Computed values

HISS gives Si on Ga's site with added H near the interface of Si3N4 on the polar faces of GaN (distance from interface 1 0.8 Å, within GaN, (0001) Ga-face in contact with Si3N4) (remark: one site in one model; a metastable level in HSE06; the same calculation in HSE06 missed its lab check) a thermodynamic charge transition level ε(+1/0) referenced to the GaN valence band maximum of 1.92 eV.

DFT-HSE06 gives a V_N carrying 2 extra H atoms near the Al2SiO5/GaN(0001) heterointerface (distance from interface 1 1.5 Å, within GaN, (0001) Ga-face in contact with Al2SiO5) (remark: one site in one model; its depth differs with its charge; this method missed its lab check) a thermodynamic charge transition level ε(+1/-1) referenced to the GaN valence band maximum of 3.11 eV.

ωB97M-V//ωB97X-D3(BJ) predicts that the gas-phase formation of MoO2(PH2)Cl and HCl from MoO2Cl2 and PH3 by protonolysis (remark: this method missed its lab check on activation energies) has a singlet TS enthalpy relative to isolated reactants (T = 298 K) of 122.2 kJ/mol.

DFT-PBEsol gives a v(Nb)-Sn(Nb) pair in bcc Nb (most stable configuration on the diffusion path) (remark: a rival form or path lies close; this method missed its lab check) an algebraically smallest eigenvalue of P_ij, the elastic dipole tensor (positive if the crystal expands) of -8.0 eV, an intermediate principal elastic dipole component (sign convention: positive = expansive) of -4.7 eV and an elastic dipole tensor, max. principal value (> 0 for expansion) of -4.7 eV.